Simulation summary

Calculations on Zn substituting for Au (site 1 of 5) in Au5In9Sn (space group Cm) (1 in 15) with DFT-r2SCAN yield a near-Fermi-level density of states (DOS, window half-width ≈ 0.4 eV) of 0.324 states/eV per atom.
With DFT (LDA), we obtain for In replacing Cd in tetragonal cadmium tin zinc telluride CdSnZn2Te4 (space group I-4) (substitution level 1/4) (remark: doubtful) a total magnetization of the cell of 0.490 μ_B and a largest atomic spin magnetic moment of 0.137 μ_B.
Calculations on tetragonal Ni7Ge2Si (space group I4/mmm) with DFT-r2SCAN yield an E_f of -0.25 eV atom⁻¹.
With PET-MAD-S 1.6 (machine-learned potential), we obtain for rhombohedral GaAlAsSb (space group R3m) a lowest zone-center optical phonon frequency (negative if imaginary) of 42.49 cm-1.
With DFT-PBEsol, we obtain for monoclinic La6SbBi3As2 (space group C2) a near-Fermi-level density of states (DOS, window half-width ≈ 0.4 eV) of 0.236 states/eV per atom and an energy relative to the composition-weighted average of La6SbBi5 and La6SbAs5 in their C2/m forms of 22.56 meV per atom.
Calculations on a 2D slab of rhombohedral strontium iodide SrI2 (space group R-3m) (1 monolayer) with rVV10 yield a calculated min. direct gap of 4.297 eV.
Calculations on Sb replacing Ti in orthorhombic silver chromium titanium sulfide AgCrTiS4 (space group I212121) (substitution level 1/4) with DFT-r2SCAN yield a lattice constant a of 7.375 Å, a cell parameter along the b axis of 7.288 Å, a length of lattice vector c of 10.22 Å, an average nearest-neighbor distance at the 6-coordinate dopant site of 2.609 Å and a relative change in mean atomic volume of 1.875 %.
Calculations on the (110) surface of Hf2NbGa (space group P4/mmm) (9.7 Å film) with DFT-PBEsol yield an E_surf of 1.98 J/m2.
Calculations on a neutral missing Al atom (site 2 of 4) in tetragonal gallium aluminum phosphide GaAl7P8 (space group P-42m) (64-atom supercell) with DFT-PBEsol yield a total magnetization of the cell of 2.992 μ_B and a largest atomic spin magnetic moment of 0.318 μ_B.
With DFT-HSE06, we obtain for tetragonal CaCu2GeS4 (space group I-42m) a calculated min. direct gap of 2.569 eV.
Calculations on Zr replacing Bi (site 1 of 3) in monoclinic Sc2Bi3SbTe9 (space group Cm) (with 16.7% zirconium) with r2SCAN+D3(BJ) yield a lattice constant a of 20.84 Å, a cell parameter along the b axis of 4.260 Å, a length of lattice vector c of 14.33 Å, an average nearest-neighbor distance at the 6-coordinate dopant site of 2.978 Å and a relative change in mean atomic volume of -0.863 %.
Calculations on orthorhombic intermetallic TiMn7In (space group Imm2) with MACE-MPA-0 (machine-learned potential) (remark: doubtful: it relaxed to a cell whose proportions differ from the given one's by over 8%) yield an average volume per atom of 12.6 Å³ per atom.
With DFT-PBEsol, we obtain for the (100) surface of CdZn2O3 (space group I-4m2) (6.6 Å film) an ionization energy of 5.77 eV.
With DFT-r2SCAN, we obtain for Nb replacing Te in tetragonal Ba2CuTeO6 (space group I4/mmm) (substitution level 1/4) an average nearest-neighbor distance at the 6-coordinate dopant site of 2.011 Å.
Calculations on Mn replacing Ru in half-Heusler VRuSb (space group F-43m) (substitution level 1/8) with DFT-r2SCAN (remark: doubtful) yield a ΔE_sub of 0.86 eV.
Calculations on Ga replacing Sn (4-fold site) in rhombohedral intermetallic Au2AgSn4 (space group R-3m) (with 6.25% gallium) with DFT-r2SCAN yield a near-Fermi-level density of states (DOS, window half-width ≈ 0.4 eV) of 0.363 states/eV per atom.